With r²SCAN, we obtain for an ordered substitutional alloy with C occupying 1/8 of the Si sites in Si [Fd3̄m, No. 227] (P4̄3m Si₇C cell, zero net charge, (111)[112̄] shear deformation with all other strains free to relax) an elastic strain energy per atom at a shear strain of 1.4% of 0.8 meV atom⁻¹, an elastic strain energy per atom at a shear strain of 3.5% of 4.7 meV atom⁻¹, an elastic strain energy per atom at a shear strain of 7% of 17.9 meV atom⁻¹, an elastic strain energy per atom at a shear strain of 10.5% of 38.2 meV atom⁻¹, an elastic strain energy per atom at a shear strain of 14% of 63.6 meV atom⁻¹ and an elastic strain energy per atom at a shear strain of 17.5% of 92.3 meV atom⁻¹.